Compound & System & Functional & Remark & Result \\
\hline
Co(iPr-dad)2 adsorbed on Si-terminated CoSi2(111) & iPr-dad: 1,4-diisopropyl-1,4-diazabutadiene & r2SCAN+rVV10//rev-vdW-DF2 & the same calculation in rev-vdW-DF2 missed its lab check & energy of adsorption (negative = exothermic) -1.44 eV; energy of formation from Co(s), CH$_{4}$(g), NH$_{3}$(g) and H$_{2}$(g) 16.41 eV \\
SiH(NMe2)3 adsorbed on a free monolayer of h-BN & molecularly adsorbed at 0.74 per nm² & RPBE-D3//r2SCAN+rVV10 & not checked against measurements & adsorption energy, defined as E(adsorbate/surface) − E(surface) − E(free adsorbate) -0.54 eV \\
NH$_{2}$/NH-terminated amorphous Si$_{3}$N$_{4}$ (4.3 NH$_{2}$/nm², 4.3 NH/nm²) & reaction MoF6 → MoF5* + F* (opening one of the surface's Si-N bonds), 1.16 nm² supercell, gas pressure 10 Pa & transition-state theory on HSE06-D3(BJ)//r2SCAN+rVV10 & r2SCAN+rVV10 missed its lab check on sticking probabilities; its edge-sharing tetrahedra may be unusually reactive; one patch of a glass that a learned potential made; the product can fall back, so it assumes a further step that takes 1 s; the slab has a lower form; with estimated vibrations & log10(r$_{net}$ / s⁻¹) per site at 150 °C, competing reactions neglected 4.2; log10(r$_{net}$ / s⁻¹) per site at 250 °C, competing reactions neglected 3.5; log10(r$_{net}$ / s⁻¹) per site at 350 °C, competing reactions neglected 1.1; log10(r$_{net}$ / s⁻¹) per site at 450 °C, competing reactions neglected -0.9 \\
clean W(110) surface & reaction Mo(CO)6 → Mo(CO)6* (between the inhibitors) at a full inhibitor layer of (dimethylamino)trimethylsilane (bound by SiMe3(NMe2) → SiC5H14N* + ½ H2; 2.0 per nm²), 1.48 nm² supercell, gas pressure 10 Pa & transition-state theory on optB88-vdW//r2SCAN+rVV10 & not checked against measurements; from a constrained structure, not a true saddle; the inhibitors move aside, over an unknown barrier; the top may be a constrained point on the way into the layer; with estimated vibrations & log10 of the first-order rate constant for reaction of the adsorbed species, in s⁻¹, at 250 °C 8.7 \\